First-principles data

AlSb [F-43m]; r2SCAN+D3(BJ); computed electronic band gap: 1.52 eV [experimental value: band gap = 1.6 eV (300 K)]
AlSiP [P3m1], uniaxial strain ε = -3% along [0001]; GLLB-SC; computed electronic band gap: 1.62 eV
Ga4Al4TeSe7 [P3m1], uniaxial strain ε = -2% along [11-20]; DD-RSH-CAM+SOC; computed electronic band gap: 1.10 eV
La2CuC [Immm]; PBEsol; computed electronic band gap: 0.00 eV